unsupported 6-cation-layer HfO2 (-111) slab cleaved from the monoclinic P21/c phase, with 2 H2O taken up on each face, doped with 2 Al for Hf and 1 O vacancy per 44 Å² cell, dopants in the middle layers by LDA on r2SCAN+rVV10 geometries (remark: not checked against measurements) → Al incorporation energy with corundum as the source and monoclinic HfO2 as the sink 1.564 eV per Al